Crystal	Space group	Functional	Result
orthorhombic Ce<sub>6</sub>Cu<sub>2</sub>O<sub>16</sub>Zr	Fddd	r2SCAN+U	volume 12.8 Å³ per atom
rhombohedral Al<sub>2</sub>MgN<sub>4</sub>Zr	R-3m	HSE06 hybrid DFT	calculated lowest direct bandgap 3.10 eV; bandgap calculated with spin–orbit coupling (SOC) 2.70 eV